Calculated properties

crystal; symmetry; system; functional; work function [eV]
AgCuTl₂Cl₆(100); I4/mmm, tetragonal; 13.7 Å thick layer; optPBE-vdW; 6.5